First-principles data

GeC5(11-20) [P3m1], 8.3 Å film by DFT (LDA) => electron affinity 4.34 eV
Ti2HfCN2 [Immm] by DFT-PBEsol (remark: without LO-TO splitting) => highest zone-center phonon 703 cm⁻¹
MoWS4 [P-6m2], O_{i}^× center, 24-atom cell, from the pure elements by PBE+D3(BJ) => formation energy 1.72 eV
1T-TaSe2, 2D slab, 4 layers by optB88-vdW => density of states within about 0.2 eV of the Fermi level 0.514 states/eV per atom
VCl3, Mg_{V} center in a sheet, 25% Mg by DFT-PBEsol => work function 6.10 eV
Ge2Bi3SbTe8 [Pm], 2D slab, 2 layers by HSE06@PBE => computed smallest direct gap 0.869 eV
ReCoP(001) [Pnma], 10.1 Å film by DFT-PBE => mean distance to the nearest neighbour 2.220 Å, distance between the film's outermost nuclei 8.690 Å, shortest distance between two atoms 2.121 Å
HfSTe [P3m1], 2D slab, 4 layers by PBE+D3(BJ) => computed band gap 0.00 eV
BaSrZr2O6 [Imm2] by DFT-PBEsol (remark: doubtful) => volume 14.2 Å³ per atom
CdI2-type HfSe2, Nb_{Hf} center, 1 in 9 by PBE+D3(BJ) => substitution energy 1.95 eV
skippenite (Bi2Se2Te), 2D slab, 2 layers by DFT (LDA) => ionization energy 5.73 eV
GaAlO3 [R-3], (0001) surface, 8.8 Å film by DFT-PBE => electron affinity 2.84 eV
litharge (PbO), 2D slab, 2 layers by rev-vdW-DF2 => electron affinity 2.48 eV
Li3Ga2AlO6 [C2/m] by DFT (LDA) => lattice constant a 9.558 Å, lattice constant b 2.849 Å, lattice constant c 8.109 Å, density 4.725 g/cm³, mean distance to the nearest neighbour 1.970 Å, β of the conventional cell 115.6 °
Hg4Te3S [P-43m] by DFT-r2SCAN => volume 33.0 Å³ per atom
KRb2Au3Sb2 [R-3m], Sr_{K} center, 1 in 4 by DFT-r2SCAN => lattice constant a 6.564 Å, lattice constant c 21.39 Å, mean distance from the doped site to its 18 nearest neighbours 4.021 Å, change in volume per atom 0.066 %